Calculated properties

gas-phase dissociation WOF4(NHMe2) → WF4(NHMe2) + O | PBE0-D3(BJ)//ωB97X-D3(BJ) (remark: not checked against measurements) | bond dissociation energy (BDE) at 0 K: 7.08 eV